Computed values

With transition-state theory on rev-vdW-DF2//r²SCAN+rVV10, we obtain for the reaction MoCl5 → MoCl4* + Cl* at a full inhibitor layer of benzotriazole (bound by benzotriazole + OH* → C6H4N3* + H2O; 3.6 per nm²), less one molecule per cell, on amorphous Al$_2$O$_3$ with 7.2 OH per 100 Å² of surface (1.11 nm² cell, gas at 10 Pa) (remark: not checked against measurements; a product has no bond to the surface, and might desorb; an unconfirmed saddle; one patch of a glass that a learned potential made; other bonds change too; the product can fall back, so it assumes a further step that takes 1 s; the slab has a lower form; with estimated vibrations) a log10 of the net rate per site in s⁻¹, ignoring competing reactions (250 °C) of 0.6, a log10 of the net rate per site in s⁻¹, ignoring competing reactions (400 °C) of -1.5 and a log10 of the net rate per site in s⁻¹, ignoring competing reactions (550 °C) of -3.8.
With transition-state theory on rev-vdW-DF2//r²SCAN+rVV10, we obtain for the reaction O-H* + Ru(EtCp)(NC4H4) → O-Ru(EtCp)* + pyrrole (Ru(EtCp)(NC4H4) = (ethylcyclopentadienyl)(pyrrolyl)ruthenium) at a full inhibitor layer of acetic acid (bound by AcOH + OH* → C2H3O2* + H2O; 3.4 per nm²) on amorphous SiO$_2$ with 4.1 OH per 100 Å² of surface (1.45 nm² cell, gas at 10 Pa) (remark: not checked against measurements; from a constrained structure, not a true saddle; one patch of a glass that a learned potential made; the separated products may be too high; the slab has a lower form; with estimated vibrations) a log10 of the net rate per site in s⁻¹, ignoring competing reactions (150 °C) of -23.4, a log10 of the net rate per site in s⁻¹, ignoring competing reactions (250 °C) of -19.3 and a log10 of the net rate per site in s⁻¹, ignoring competing reactions (350 °C) of -16.6.
With transition-state theory on r²SCAN+rVV10, we obtain for the reaction HfCl4 → HfCl3* + Cl* at a full inhibitor layer of methanethiol (bound by MeSH → CH3S* + ½ H2; 6.3 per nm²) on bare Ru(0001) slab (1.57 nm² cell, gas at 10 Pa) (remark: not checked against measurements; an unconfirmed saddle; the product can fall back, so it assumes a further step that takes 1 s; with estimated vibrations) a log10 of the net rate per site in s⁻¹, ignoring competing reactions (150 °C) of -4.4, a log10 of the net rate per site in s⁻¹, ignoring competing reactions (250 °C) of -5.5 and a log10 of the net rate per site in s⁻¹, ignoring competing reactions (350 °C) of -6.7.
With transition-state theory on optB88-vdW//r²SCAN+rVV10, we obtain for the reaction Hf(NO3)4 → HfN4O12* (with its ring open) at a full inhibitor layer of acetic acid (bound by AcOH → C2H3O2* + ½ H2; 7.4 per nm²), less one molecule per cell, on bare W(110) slab (1.48 nm² cell, gas at 10 Pa) (remark: not checked against measurements; a higher saddle may lie on the way; an unconfirmed saddle; the adsorbed precursor is ionized, so this holds only at about one per cell; the inhibitors move aside, over an unknown barrier; with estimated vibrations) a log10 of the net rate per site in s⁻¹, ignoring competing reactions (150 °C) of 4.1, a log10 of the net rate per site in s⁻¹, ignoring competing reactions (250 °C) of 4.0 and a log10 of the net rate per site in s⁻¹, ignoring competing reactions (350 °C) of 4.0.